crystal & system & method & remark & ¹⁷O quadrupolar coupling constant C_Q [MHz] \\
\hline
low-density amorphous InGaZnO$_4$ (5.24 g/cm³) & O atom (bonded to 1 In, 1 Ga and 1 Zn at 1.87 to 2.24 Å), defect-free quenched configuration #5 & HSE06 on r2SCAN geometries & such values missed their lab check; a learned potential made the glass & 4.94 \\